Computed values

formula, system, theory, calculated HOMO-LUMO energy gap ΔE_HL [eV], total magnetic moment per cell [μB], highest spin moment of any atom [μB]
keatite (SiO₂), "Pd_Si (site 1 of 2), 1 out of 12", M08-SO, 5.458, 2, 0.821